Computed values

Zr6C3O2 [C2/m], neutral C vacancy (VC) (site 1 of 2), supercell size: 33 atoms | LDA | density of states within about 0.4 eV of the Fermi level 0.382 states/eV per atom
MnIr2Ga4 [C2/m] | GGA-PBEsol | density of states within about 0.4 eV of the Fermi level 0.354 states/eV per atom | spin polarisation near the Fermi level -21.06 % | largest spin moment on one atom 3.175 μB
RbZn4P3 [R-3m], P-site Te (TeP) (4-fold site), 1 out of 12 | r²SCAN | substitution energy 0.34 eV
W3Mo3Al2 [Pmm2], Al-site In (InAl) (site 1 of 2), 1 out of 8 | SG4 (remark: doubtful: it includes the strain energy of another functional's geometry) | substitution energy 1.66 eV
SrCu2O3 [Cmmm], Cu-site Zn (ZnCu), 1 out of 12 | HSE06 | substitution energy -1.31 eV
Pb2Sn2Te3Se [Cm] | HSE06 | calculated band gap 0.73 eV
Ca2NiAuN [P4/mmm] | r²SCAN | lattice constant a 5.002 Å | lattice constant c 3.591 Å
TaWS4 [R3m], neutral Ta antisite on the W site (TaW), supercell size: 24 atoms | r²SCAN+D3(BJ) | mean outward shift of the defect site's first shell of neighbours 0.024 Å | largest shift of a host atom 0.027 Å
Ti4In5AgAl6 [Fmmm] | r²SCAN | density of states within about 0.4 eV of the Fermi level 0.481 states/eV per atom | energy of mixing from Ti2Ag3Al3 and Ti2In3Al3 in the Pmmm structure -51.7 meV/atom
CsCl-type ruthenium monosilicide [Pm-3m], Si-site Rh (RhSi), 1 out of 16 | HSE06 | density of states within about 0.4 eV of the Fermi level 0.145 states/eV per atom
V2CrMn [P4/mmm], Mn-site Mo (Mo_Mn), 1 out of 8 | r²SCAN | density of states within about 0.4 eV of the Fermi level 0.650 states/eV per atom
HfZrS4, neutral Zr vacancy (VZr) in a sheet, supercell size: 24 atoms | sX-LDA | calculated widest gap near the Fermi level 1.603 eV | calculated gap between filled and empty levels 1.603 eV
In5AlP4As2 [P-4m2], In-site Sn (SnIn) (next to 4 As), 1 out of 20 | HSE06 (remark: doubtful: it includes the strain energy of another functional's geometry) | substitution energy 1.39 eV
Cu2AlBSe4 [I-4], (100) face, 13.4 Å thick film | GGA-PBEsol | calculated band gap 0.58 eV
La2OSeF2 [R-3m], Se-site As (AsSe), 1 out of 6 | r²SCAN+D3(BJ) | net spin moment of the cell 1 μB | largest spin moment on one atom 0.617 μB
Sn4SSe7, sheet | HSE06 (remark: doubtful) | ionization potential 6.60 eV